DFT results

CO* → C* + O* on Rh(211) | r2SCAN+rVV10//rev-vdW-DF2 (remark: not checked against measurements; the slab's lower magnetic state isn't used) | energy of reaction with all species adsorbed separately: 0.34 eV